crystal	symmetry	case	functional	remark	result
BeZnTe2	I-42d	-	PET-OMAD-S+D3(BJ) (machine-learned potential)	-	minimum optical phonon frequency ω<sub>min</sub> at the Γ point (imaginary modes negative) 66.80 cm-1
NbHf<sub>3</sub>VC<sub>5</sub>	Imm2	-	PET-MAD-S 1.6 (machine-learned potential)	-	bulk modulus 245 GPa
GaPd<sub>2</sub>La(10-10) slab	P6<sub>3</sub>/mmc	3.8-Å-thick slab	r2SCAN	-	γ<sub>surf</sub> 1.4 J/m^2
Sn<sub>3</sub>Lu<sub>4</sub>GeO<sub>14</sub>	R-3m	-	HSE06	-	median energy of optical excitations 11.00 eV
GaMnMg<sub>14</sub>	P-6m2	N<sub>i</sub><sup>0</sup>, pure-element reservoirs, 48-atom supercell	r2SCAN+rVV10	doubtful: it includes the strain energy of another functional's geometry	formation energy -1.7 eV
TiLiRb<sub>2</sub>Cl<sub>6</sub>	P-3m1	V<sub>Rb</sub><sup>0</sup>, pure-element reservoirs, 30-atom supercell	HSE06	doubtful: it includes the strain energy of another functional's geometry	formation energy 4.0 eV
Hf4TaSe10	P-3m1	neutral F interstitial, 45-atom cell, from the pure elements	r2SCAN+D3(BJ)-ATM	doubtful: it includes the strain energy of another functional's geometry	formation energy -1.6 eV
In<sub>5</sub>CuSe<sub>8</sub>	C2	Li<sub>i</sub><sup>0</sup>, pure-element reservoirs, 28-atom supercell	PBEsol+D3	doubtful: it includes the strain energy of another functional's geometry	formation energy -0.8 eV